Calculations on the oxygen vacancy near the interface of nitridation-treated SiO₂ on the polar surfaces of 4H-SiC (4.3 Å into the amorphous SiO2 from interface 2, the C face, (000-1), of 4H-SiC against nitrided SiO2, at a site bonded to 2 Si) with TASK (remark: one site in one model; one charge is only metastable; not converged with the cell's size; the same calculation in HSE06 missed its lab check) yield a defect level (+2/0) above E_V of 4H-SiC of -0.05 eV.

With r2SCAN, we obtain for a Si dangling bond (backed by three C) near the interface of Al2O3 on 4H-SiC(0001) (0.9 Å into the 4H-SiC from interface 1, the Si face, (0001), of 4H-SiC against Al2O3) (remark: one site in one model; the same calculation in HSE06 failed its lab check) a defect level (+1/0) above E_V of 4H-SiC of 1.14 eV and a defect level (0/-1) above E_V of 4H-SiC of 2.12 eV.